Formula, Space group, Case, Method, Remark, Result
ZrW2CrMo2N6, P312, -, sX-LDA, -, calculated bandgap 0.00 eV
KPtF₆, -, "(11-20) film, around 7 angstroms thick, outermost fluorine swapped out for chlorine", TASK, "doubtful: the average over energy may be far from the value at the Fermi level itself, and can even change the other way", density of states within about 0.2 eV of the Fermi energy 0.698 states/eV per atom
MnPtF6, R-3, -, r²SCAN+rVV10, not the ground state, largest on-site spin moment 4.265 μB
MoSiC₂, "P4̄m2, #115", "neutral C vacancy, vs. pure elements, 32 atoms/cell", PBEsol, -, ΔE_f 0.15 eV
Sc₄SbS₃, "P6₃/mmc, #194", "neutral Sb on the Sc site (next to 3 S and 3 Sb), 48 atoms per supercell", r2SCAN, -, density of states within about 0.4 eV of the Fermi energy 0.449 states/eV per atom
CrGe, -, "(10-10) film, with a thickness of about 12 Å", HISS, -, calculated bandgap 0.00 eV
La3Y2Bi4Sb, Imm2, -, vdW-DF-C09, doubtful: it includes the strain energy of another functional's geometry, "energy of mixing ΔE_mix (reference states: La₅Bi₄Sb and Y₅Bi₄Sb, both in space group Immm) 19.61 meV per atom"
ScInTe₃, "Cc, #9", "Lu atom occupying a Sc lattice site, 1 of 6 replaced", PBE0, -, calculated largest E_g near the Fermi energy 1.804 eV; calculated occupied-unoccupied gap 1.804 eV
FrRuF₆, "R3̄m, #166", "(112̄0) face, 4.1 Å slab", r²SCAN+D3(BJ), -, calculated bandgap 2.12 eV
LaCu2P2, I4/mmm, "(100) surface, 3.9 Å film", HSE06, doubtful, work function Φ 3.91 eV
InGaSTe, -, "Co atom occupying a Ga lattice site in a sheet, 1 of 9 replaced", HSE06, "doubtful: the k-mesh, or the interpolation on it, may be too coarse", calculated largest E_g near the Fermi energy 0.528 eV
PtTe, "R3̄m, #166", "Na atom occupying a Pt lattice site, 1 of 14 replaced", r²SCAN+rVV10, -, unit-cell edge length a 4.006 Å; lattice parameter c 20.11 Å; average of the 6 shortest interatomic distances from the doping site 2.907 Å; volumetric strain based on volume per atom 1.576 %
K₃Au₃As₂, "R3̄m, #166", "neutral Au on the As site, vs. pure elements, 32 atoms/cell", HSE06, doubtful: it includes the strain energy of another functional's geometry, ΔE_f 1.90 eV
Ga2Al2B3P7, Cm, "neutral B vacancy (site 1 of 3), 42-atom cell", r2SCAN, "doubtful: the moment doesn't fit the electron count, so bands are partly filled on this k-mesh", total magnetic moment per cell 1.373 μB; largest on-site spin moment 0.210 μB
Nb₄AlC₂As, "P6̄m2, #187", "(112̄0) face, 6.4 Å slab", PBEsol, -, density of states within about 0.2 eV of the Fermi energy 0.667 states/eV per atom
Ta₄Ir₅, "I4/mmm, #139", -, r2SCAN, doubtful: the cell's symmetry or starting geometry may have kept it from a lower structure, unit-cell edge length a 8.502 Å; lattice parameter c 3.926 Å
VRh₂Pt, "Ama2, #40", "(100) face, 6.5 Å slab", HISS, -, density of states within about 0.2 eV of the Fermi energy 0.680 states/eV per atom
Ti3Ta3GeSi2, P-62m, -, PBEsol, -, formation energy -0.62 eV/atom
Ti₃Nb₂CN₄, "I4mm, #107", "neutral Nb vacancy (next to 4 C and 2 N), 50 atoms per supercell", mTASK, -, density of states within about 0.4 eV of the Fermi energy 0.295 states/eV per atom
HfZrMoRh, "F4̄3m, #216", "neutral Rh on the Zr site, 32 atoms per supercell", HSE06, -, density of states within about 0.4 eV of the Fermi energy 0.452 states/eV per atom
Ag3PtAu4Al8, P1, -, PBEsol, -, formation energy -0.37 eV/atom
Ca₂LaFeO₆, "R3̄, #148", "neutral O vacancy, 40 atoms per supercell", DD-RSH-CAM, not the ground state, calculated occupied-unoccupied gap 1.266 eV; total magnetic moment per cell 12 μB; largest on-site spin moment 3.837 μB
MgAs₂O₆, "P3̄1m, #162", "(112̄0) face, 4.8 Å slab", HSEsol, -, valence band maximum below the vacuum level 8.97 eV
Ti₆Co₇, "R3̄m, #166", -, MEAM (force field), -, average volume per atom 12.9 Å^3/atom